crystal, space group, system, theory, calculated energy gap [eV]
Al6MnSn2, "P-62m, #189", -, r²SCAN, 0.00
C2H5O3Re, P21/c, at 3 GPa, LDA, 3.40